Calculated properties

Calculations on Sn3Si4C3Ge4 [R3m] (at 4 GPa) with r2SCAN+rVV10 yield a cell volume per atom of 17 Å^3/atom.

Calculations on VMo₂N₃ [#164] (P = 1.5 GPa) with PET-OMat-S (machine-learned potential) (remark: doubtful: it relaxed to a cell whose proportions differ from the given one's by over 8%) yield a cell volume per atom of 10 Å^3/atom.